Task: estimate the HSE06 ΔSCF on r2SCAN+rVV10 geometries result for a C atom (in C5H5; bonded to H and 2 C; one of 4 alike) of reacted MgCp2 (split into C5H5Mg (on O and Zn) and C5H5 (on In)) on bare amorphous InGaZnO4 (coverage 0.86 per nm²) (remark: its lab check passed, but had no case like this; one small patch, and a learned potential made the glass; other products may be lower).
Answer: C 1s core-level binding energy (CLBE, from the surface's pre-adsorption vacuum level, aligned to one measured peak) 289.43 eV